Crystal	Symmetry	Case	Theory	Remark	Result
In2PbCl2Br2	No. 2	Sn(Pb) defect, 1/5 substitution	rVV10	-	cell parameter a 4.308 angstrom; b lattice parameter 7.339 angstrom; c 8.317 angstrom; mean dopant–neighbour distance over the 6 closest atoms 2.911 angstrom; change in cell volume per atom -0.653 %
La2Pd3AgGe4	No. 21	Si(Ge) defect (site 1 of 3), 1/12 substitution	r2SCAN	-	near-Fermi-level density of states (DOS, window half-width ≈ 0.4 eV) 0.452 states/eV per atom
Ti6CoCu	No. 139	(100) face, 4.2 Å thin film	r2SCAN	-	WF 4.01 eV
LaPt4CuGa2	No. 166	-	BEEF-vdW	doubtful: it includes the strain energy of another functional's geometry	formation enthalpy -0.68 eV per atom